Simulation summary

r²SCAN run on Ba2Ag2CoO2Se2 (space group I4/mmm), (103) surface, ending in CoO over BaAg, from the bulk band edges finished: VBM depth below vacuum = 4.61 eV
HSE run on MgHgO₂(112̄0) surface (space group R3̄m), MgHgO₂-terminated, with MgHgO₂ beneath, from the bulk band edges finished: VBM depth below vacuum = 6.48 eV
r²SCAN+U run on åkermanite-type Sr₂CoSi₂O₇(110) surface, terminated by a half layer of Co, with 2 O beneath, from the bulk band edges finished: VBM depth below vacuum = 5.06 eV
r²SCAN run on MgP2 (space group P43212), (101) surface, ending in MgP over P, from the bulk band edges finished: VBM depth below vacuum = 5.33 eV
HSE run on Zn₃InAlO₆(112̄0) surface (space group R3m), Zn₃InAlO₆-terminated, with Zn₃InAlO₆ beneath, from the bulk band edges finished: VBM depth below vacuum = 6.87 eV
HSE run on CdI2-type vanadous chloride(0001) surface, Cl-terminated, with V beneath, from the bulk band edges finished: VBM depth below vacuum = 6.53 eV
r²SCAN run on Ag₂CuAsS₄(110) surface (space group I4̄), S-terminated, with AgAs beneath, from the bulk band edges finished: VBM depth below vacuum = 6.03 eV
HSE run on lithium hexatitanate(201̄) surface (space group C2/m), terminated by Li (out of LiO), with O, O (out of LiO) and Ti beneath, from the bulk band edges finished: VBM depth below vacuum = 6.98 eV
r²SCAN run on columbite-type zinc metavanadate(310) surface, terminated by 3 O, with ZnV₂ beneath, from the bulk band edges finished: VBM depth below vacuum = 8.63 eV
r²SCAN+rVV10 run on Mg₃ZnSe₄(100) surface (space group P4̄3m), terminated by a half layer of Mg, with 2 Se beneath, from the bulk band edges finished: VBM depth below vacuum = 6.05 eV
HSE run on Ba₂CuF₆(311) surface (space group Cmce), F-terminated, with 2 F beneath, from the bulk band edges finished: VBM depth below vacuum = 7.78 eV
r²SCAN run on Ru2Ge3 (space group Pbcn), (110) surface, ending in Ge over Ge and 2 Ru, from the bulk band edges finished: VBM depth below vacuum = 4.49 eV
r²SCAN run on WMoO₆(010) surface (space group Amm2), terminated by a half layer of O, with WMoO₂ beneath, from the bulk band edges finished: VBM depth below vacuum = 8.03 eV
HSE run on Sr3V2H2O5 (space group Immm), (101) surface, ending in Sr over O, from the bulk band edges finished: VBM depth below vacuum = 3.14 eV
r²SCAN run on KBaAsO₄(100) surface (space group Pnma), K-terminated, with O, 2 O, As and BaO beneath, from the bulk band edges finished: VBM depth below vacuum = 6.27 eV
HSE run on AgIn₂AsTe₂(100) surface (space group I4̄m2), AgIn₂AsTe₂-terminated, with AgIn₂AsTe₂ beneath, from the bulk band edges finished: VBM depth below vacuum = 5.17 eV